DFT results

Ti<sub>8</sub>CN<sub>7</sub> (Fm-3m, cubic) by DFT-r2SCAN → highest mode slope 2.9 cm-1/GPa, highest mode Gruneisen parameter 1.25, least Gruneisen parameter of modes from 50 cm-1 1.18, bulk modulus 292 GPa
PdSO4 (C2/c), electrons by HSE06 + spin-orbit coupling → highest power factor over relaxation time (300 K) 7.3 ×10¹⁰ W/(m K² s), highest power factor over relaxation time (600 K) 14 ×10¹⁰ W/(m K² s), highest power factor over relaxation time (900 K) 16 ×10¹⁰ W/(m K² s)
Sr3GeO5 (I4cm) by DFT-r2SCAN (remark: signs depend on the cell's orientation) → piezoelectric strain coefficient (d15) 3.4 pC/N, piezoelectric strain coefficient (d31) -2.9 pC/N, piezoelectric strain coefficient (d33) 17.8 pC/N
ordered Hg<sub>0.5</sub>Cd<sub>0.5</sub>Te (P3m1, trigonal) by HSE06 + spin-orbit coupling → undoped Seebeck coefficient with scattering by density of states (300 K) -567 μV/K, undoped Seebeck coefficient with scattering by density of states (600 K) -270 μV/K, undoped Seebeck coefficient with scattering by density of states (900 K) -176 μV/K
tetragonal strontium titanate, hole-type charge carriers by r2SCAN + spin-orbit coupling → highest power factor over relaxation time (300 K) 34 ×10¹⁰ W/(m K² s), highest power factor over relaxation time (600 K) 69 ×10¹⁰ W/(m K² s), highest power factor over relaxation time (900 K) 90 ×10¹⁰ W/(m K² s)
ZrP2Se6 (R3) by r2SCAN+rVV10 and r2SCAN → elastic constant (C11) 52.3 GPa, elastic constant (C12) 17.5 GPa, elastic constant (C13) 2.3 GPa, elastic constant (C33) 25.6 GPa, elastic constant (C44) 7.9 GPa, elastic constant (C14) -0.4 GPa
LaNiBi (F-43m, cubic) by DFT-r2SCAN → mean phonon frequency (La) 118 cm-1, mean phonon frequency (Ni) 102 cm-1, mean phonon frequency (Bi) 89 cm-1
TiSnGeO<sub>6</sub> (P-31c, trigonal), negative charge carriers (e⁻) by r2SCAN + spin-orbit coupling → Seebeck coefficient at 600 K (doping 1e+18 per cm³) -653 μV/K, Seebeck coefficient at 600 K (doping 1e+19 per cm³) -455 μV/K, Seebeck coefficient at 600 K (doping 1e+20 per cm³) -262 μV/K, Seebeck coefficient at 600 K (doping 1e+21 per cm³) -102 μV/K
GaP (gallium phosphide) by DFT-r2SCAN → band gap's slope at 300 K (by thermal expansion) 0.02 meV/K, band gap's zero point shift (by thermal expansion) 8 meV, band gap's shift at 300 K (by thermal expansion) 11 meV
Ca<sub>3</sub>Ag<sub>2</sub>Al<sub>7</sub> (R-3m, rhombohedral) by DFT-r2SCAN → vibrational free energy (50 K) 35 meV/atom, vibrational free energy (100 K) 32 meV/atom, vibrational free energy (200 K) 16 meV/atom, vibrational free energy (298 K) -11 meV/atom, vibrational free energy (600 K) -135 meV/atom, vibrational free energy (1000 K) -358 meV/atom
MgH4S2I2 (Cmm2) by r2SCAN+rVV10 → isochoric specific heat at 298 K 0.463 J/(g K)
FeSi<sub>4</sub>P<sub>4</sub> (P1, triclinic) by DFT-r2SCAN (remark: signs depend on the cell's orientation) → piezoelectric strain coefficient (d11) 1.4 pC/N, piezoelectric strain coefficient (d12) 0.0 pC/N, piezoelectric strain coefficient (d13) -0.7 pC/N, piezoelectric strain coefficient (d14) -0.1 pC/N, piezoelectric strain coefficient (d15) 0.3 pC/N, piezoelectric strain coefficient (d16) -0.2 pC/N
KBa<sub>2</sub>P<sub>5</sub>O<sub>15</sub> (Pc, monoclinic) by DFT-r2SCAN → strongest infrared line 889 cm-1, strongest infrared line's intensity 1090 km/mol, total infrared intensity 14899 km/mol, highest polar longitudinal frequency 1309 cm-1
RbSn2Cl5 (I4/mcm), electrons by HSE06 + spin-orbit coupling → Seebeck coefficient at 300 K (doping 1e+18 per cm³) -511 μV/K, Seebeck coefficient at 300 K (doping 1e+19 per cm³) -314 μV/K, Seebeck coefficient at 300 K (doping 1e+20 per cm³) -128 μV/K, Seebeck coefficient at 300 K (doping 1e+21 per cm³) -81 μV/K
TmBi2O4Br (P4/mmm), at 600 K by DFT-r2SCAN → median free path (heat carriers) 14 nm, median speed (heat carriers) 2.1 km/s, median lifetime (heat carriers) 6.6 ps
double perovskite Sr<sub>2</sub>InTaO<sub>6</sub>, negative charge carriers (e⁻) by r2SCAN + spin-orbit coupling → Seebeck coefficient at 900 K (doping 1e+18 per cm³) -724 μV/K, Seebeck coefficient at 900 K (doping 1e+19 per cm³) -526 μV/K, Seebeck coefficient at 900 K (doping 1e+20 per cm³) -330 μV/K, Seebeck coefficient at 900 K (doping 1e+21 per cm³) -151 μV/K
CrO(OH) (Pmn21), at 600 K by r2SCAN+U → lattice thermal conductivity (a) 25 W/(m K), lattice thermal conductivity (b) 16 W/(m K), lattice thermal conductivity (c) 20 W/(m K)
InCr(BO<sub>3</sub>)<sub>2</sub> (R-3, rhombohedral) by r2SCAN+U → highest phonon frequency 1373 cm-1, highest longitudinal phonon frequency at gamma 1373 cm-1, mean phonon frequency 551 cm-1, Debye temperature of the mean phonon frequency 1057 K, widest phonon gap 280 cm-1, zero point energy 102.5 meV/atom
BaPtF<sub>6</sub> (barium hexafluoroplatinate) (R-3m, rhombohedral), negative charge carriers (e⁻) by r2SCAN + spin-orbit coupling → Seebeck coefficient at 300 K (doping 1e+18 per cm³) -732 μV/K, Seebeck coefficient at 300 K (doping 1e+19 per cm³) -535 μV/K, Seebeck coefficient at 300 K (doping 1e+20 per cm³) -348 μV/K, Seebeck coefficient at 300 K (doping 1e+21 per cm³) -196 μV/K
Ca<sub>5</sub>Al<sub>2</sub>Sb<sub>6</sub> (Pbam, orthorhombic), for T = 600 K by r2SCAN+rVV10 → median free path (heat carriers) 11 nm, median speed (heat carriers) 2.2 km/s, median lifetime (heat carriers) 5.2 ps
AgInTeSe (Cc, monoclinic) by r2SCAN+rVV10 and r2SCAN → largest shear thickness coupling k2 2.0 %, largest clamped film e31f 0.23 C/m², largest harvesting figure 0.5 GPa
CuZn<sub>3</sub>InS<sub>5</sub> (P1, triclinic) by DFT-r2SCAN (remark: signs depend on the cell's orientation) → piezoelectric stress coefficient (e11) 0.24 C/m², piezoelectric stress coefficient (e12) -0.18 C/m², piezoelectric stress coefficient (e13) -0.17 C/m², piezoelectric stress coefficient (e14) 0.00 C/m², piezoelectric stress coefficient (e15) 0.01 C/m², piezoelectric stress coefficient (e16) 0.00 C/m²
Sc<sub>2</sub>S<sub>3</sub> (scandium(III) sulfide) (C2/c, monoclinic) by DFT-r2SCAN → highest phonon frequency 408 cm-1, highest longitudinal phonon frequency at gamma 408 cm-1, mean phonon frequency 226 cm-1, Debye temperature of the mean phonon frequency 433 K, widest phonon gap 0 cm-1, zero point energy 42.0 meV/atom
CuRu2(P2O7)2 (P-1), at 600 K by DFT-r2SCAN → median free path (heat carriers) 6.6 nm, median speed (heat carriers) 2.9 km/s, median lifetime (heat carriers) 2.4 ps